Task: estimate the CCSD(T)//PBE0-D3(BJ) result for the gas-phase reaction TaF4Cl → TaF3Cl + F.
Answer: BDE at 298 K 573.5 kJ mol⁻¹

Q: What does ωB97M(2)//PBE0-D3(BJ) give for the gas-phase reaction ZnH(OMe) → ZnH + OMe (remark: not checked against measurements)?
A: The BDE at 298 K is 367.7 kJ mol⁻¹.

Task: estimate the ωB97M-V//PBE0-D3(BJ) result for the gas-phase reaction Ti(tBu)Cl3 → TiCl3 + tBu (remark: unsure, as CCSD(T) disagrees).
Answer: BDE at 298 K 178.4 kJ mol⁻¹, ΔrG (298 K, 1 bar) 121 kJ mol⁻¹, ΔrG (500 K, 1 bar) 82 kJ mol⁻¹ and ΔrG (700 K, 1 bar) 44 kJ mol⁻¹

Q: What does r2SCAN-D4//PBE0-D3(BJ) give for the gas-phase reaction SrBr2 → SrBr + Br (remark: not checked against measurements)?
A: The BDE at 298 K is 421.8 kJ mol⁻¹.